Crystal  Symmetry  Functional  Calculated band gap [eV]  lab value
SrCa3Si4  Pmm2  r²SCAN  0.00  -
wurtzite-kesterite Ag2ZnSiS4  -  HSE  2.96  optical gap = 3.28 eV